First-principles data

Task: estimate the r2SCAN+rVV10 result for a (116) slab of In2GaAs3 (I-4m2) (terminated by In2GaAs3 over In2GaAs3).
Answer: perpendicular relaxation of the outermost indium atoms away from the slab's central plane -0.42 Å and perpendicular relaxation of the outermost gallium atoms away from the slab's central plane -0.55 Å

Task: estimate the r2SCAN meta-GGA result for a (110) slab of MgTe2O5 (Pbcn) (terminated by O over Mg).
Answer: perpendicular relaxation of the outermost oxygen atoms away from the slab's central plane 0.12 Å

Task: estimate the r2SCAN meta-GGA result for the (112) surface of γ''-NbNi3 (I4/mmm) (ending in NbNi3 over NbNi3).
Answer: perpendicular relaxation of the outermost niobium atoms away from the slab's central plane -0.05 Å and perpendicular relaxation of the outermost nickel atoms away from the slab's central plane -0.05 Å

Task: estimate the r2SCAN meta-GGA result for a (010) slab of Nb4B3C2 (Cmcm) (terminated by NbC over NbC and Nb).
Answer: perpendicular relaxation of the outermost carbon atoms away from the slab's central plane -0.01 Å and perpendicular relaxation of the outermost niobium atoms away from the slab's central plane -0.11 Å

Task: estimate the r2SCAN meta-GGA result for the (110) surface of Ni3Pt (Pmmm) (ending in Ni3Pt over Ni3Pt).
Answer: perpendicular relaxation of the outermost nickel atoms away from the slab's central plane -0.06 Å and perpendicular relaxation of the outermost platinum atoms away from the slab's central plane 0.04 Å

Task: estimate the r2SCAN meta-GGA result for a (001) slab of Cu5V2O10 (P2_1/c) (terminated by Cu over 2 O, CuO and CuVO).
Answer: perpendicular relaxation of the outermost copper atoms away from the slab's central plane -0.28 Å

Task: estimate the r2SCAN meta-GGA result for the (001) surface of Mg6GaGe2 (Immm) (ending in Mg2Ge over Mg2Ga).
Answer: perpendicular relaxation of the outermost magnesium atoms away from the slab's central plane -0.07 Å and perpendicular relaxation of the outermost germanium atoms away from the slab's central plane -0.03 Å

Task: estimate the r2SCAN+rVV10 result for a (211) slab of BaSe (Pm-3m) (terminated by a half-occupied layer of BaSe over BaSe).
Answer: perpendicular relaxation of the outermost barium atoms away from the slab's central plane 0.54 Å and perpendicular relaxation of the outermost selenium atoms away from the slab's central plane 0.58 Å

Task: estimate the r2SCAN meta-GGA result for a (111) slab of L12 YPd3 (terminated by YPd3 over YPd3).
Answer: perpendicular relaxation of the outermost palladium atoms away from the slab's central plane -0.06 Å and perpendicular relaxation of the outermost yttrium atoms away from the slab's central plane 0.00 Å

Q: What does r2SCAN meta-GGA give for the (101) surface of Ta2Co2AlSb (I-42d) (ending in half a plane of Co over TaSb, Co and TaAl)?
A: The perpendicular relaxation of the outermost cobalt atoms away from the slab's central plane is -0.20 Å.

Task: estimate the r2SCAN meta-GGA result for the (111) surface of VCo3 (Pm-3m) (ending in VCo3 over VCo3).
Answer: perpendicular relaxation of the outermost cobalt atoms away from the slab's central plane -0.03 Å and perpendicular relaxation of the outermost vanadium atoms away from the slab's central plane -0.02 Å

Q: What does r2SCAN+U give for a (100) slab of SrHfVO5 (C2/c) (terminated by O over O and SrHfVO)?
A: The perpendicular relaxation of the outermost oxygen atoms away from the slab's central plane is -0.10 Å.